Computed values

hexagonal C2 Hf4 P1 Zn1 (space group P$\bar{6}$m2, #187); MACE-MPA-0 (machine-learned potential); average volume per atom 15.8 Å^3/atom
YNbN2 (space group P63/mmc); PET-OMAD-S (machine-learned potential); average volume per atom 11.9 Å^3/atom
monoclinic Ga2 Se1 Te2 (space group Cc, #9); DFT (PBEsol); average volume per atom 29.0 Å^3/atom
cubic Ba1 Cd1 Pt4 (space group F$\bar{4}$3m, #216), -1% biaxial strain in the (001) plane; r2SCAN+SOC; average volume per atom 19.4 Å^3/atom